Simulation summary

Formula, System, Method, Remark, k_B T² d ln k/dT for the reaction from the adsorbed state at 250 °C [eV], log10 of the prefactor of the reaction from the adsorbed state in s⁻¹ at 250 °C, "log10 k_fwd (k_fwd in s⁻¹, adsorbed reactant) at 250 °C", "Decadic logarithm of the reverse reaction rate constant, k in s⁻¹, at 250 °C", "log10 of the gross forward rate per site in s⁻¹ at 250 °C, not corrected for the reverse reaction"
a-SiO₂ slab with 4.1 surface OH per nm², "reaction O-H* + Ru(acac)2(CO)2 → O-Ru(acac)(CO)2* + Hacac (Ru(acac)2(CO)2 = bis(acetylacetonato)dicarbonylruthenium), 1.45 nm² surface unit cell, gas-phase pressure of 10 Pa", transition-state theory on r²SCAN+rVV10, "this method missed its lab check on sticking probabilities; an approximate top, which may be no true saddle; crowded by its periodic images; one patch of a glass that a learned potential made; the saddle may be that of another motion; the slab has a lower form", 1.07, 12.5, 2.2, 6.6, -2.2